{"compound": "In2SbAs", "space_group": "P-4m2, no. 115", "method": "r2SCAN+D3(BJ)-ATM", "remark": "doubtful: it includes the strain energy of another functional's geometry", "enthalpy of formation [eV/atom]": -0.26}
{"compound": "PbCdH4", "space_group": "P4/mmm, no. 123", "method": "PET-MAD-S 1.6 (machine-learned potential)", "enthalpy of formation [eV/atom]": 0.47}
{"compound": "Ga2BAsSb2", "space_group": "I-4m2, no. 119", "method": "DFT-PBEsol", "enthalpy of formation [eV/atom]": 0.35}
{"compound": "Co15Al4", "space_group": "P4/mmm, no. 123", "method": "SevenNet-l3i5 (machine-learned potential)", "enthalpy of formation [eV/atom]": -0.12}